First-principles data

[MS-B86bl] Ca4Cu (Pm-3m, No. 221), neutral O in an interstitial position, Cu-rich case, periodic cell with 40 atoms (remark: doubtful: it includes the strain energy of another functional's geometry): E_form = -4.79 eV
[hybrid DFT (HSE06)] MnFe3Ni4 (P2/m, No. 10), neutral missing Fe atom (next to 3 Fe, 1 Mn and 8 Ni), 32-atom cell, chemical potentials of the pure elements (remark: doubtful: it includes the strain energy of another functional's geometry): E_form = 1.33 eV
[MACE-MPA-0 (machine-learned potential)] CoPt2 (P-62m), Ni substituting for Pt (12-fold site), 1 in 18: energy of substitution = -0.01 eV
[PET-OMat-S (machine-learned potential)] LaNiAu2 (Cmcm, No. 63): Hill-averaged shear modulus GH = 30.89 GPa, aggregate Young's modulus Y (VRH) = 83.99 GPa, Hill-averaged Poisson ratio = 0.360, aggregate compressional wave velocity VP = 3.388 km/s, transverse sound velocity vt of the polycrystalline aggregate = 1.587 km/s, Debye temperature ΘD from the average sound velocity = 195.9 K
[HISS] Nb2MoCo (Fm-3m, No. 225), (110) facet, slab thickness = 4.4 Å: calculated energy band gap = 0.00 eV
[r2SCAN+D3(BJ)] ordered HfS1.5Se0.5 (Pm, No. 6), neutral native Hf interstitial, 24-atom host supercell: maximum change in position of a host atom = 0.144 Å
[DFT (r2SCAN)] InAl2N2As (Cm, No. 8), P on the N site (site 1 of 4), 1 in every 12 substituted: average DOS within approximately ±0.4 eV of the Fermi level = 0.041 states/eV per atom
[DFT (LDA)] ordered BaIn2.5Al1.5 (P-4m2, No. 115), neutral missing Al atom (5-fold site), 30-atom host supercell: average DOS within approximately ±0.4 eV of the Fermi level = 0.361 states/eV per atom
[r2SCANh] Cs2MgPb (Cmcm), neutral Pb vacancy, 32-atom cell (remark: doubtful: a hybrid seldom loses a moment, so this one has probably kept a false state from its start): calculated largest gap near EF = 0.357 eV, calculated occupied-unoccupied gap = 0.357 eV, net magnetic moment of the simulation cell (spin only) = 0.000 μ_B, largest single-site spin moment (m_max) = 0.000 μ_B
[TM] Ta2NbMoSe8 (Imm2, No. 44), neutral native Ta interstitial, 24-atom host supercell (remark: doubtful: the cells may differ in a second way, such as a distortion that only some of them made, so their differences needn't come from the stated change): average DOS within approximately ±0.4 eV of the Fermi level = 0.439 states/eV per atom
[DFT (r2SCAN)] La2PdO2 (I4/mmm, No. 139), (101) facet, slab thickness = 11.3 Å: average nearest-neighbor distance = 2.389 Å, geometric slab thickness excluding atomic radii = 10.18 Å, closest atom–atom distance = 2.220 Å
[r2SCAN+rVV10] Ti3Cu3O (Fd-3m): formation energy = -0.94 eV per atom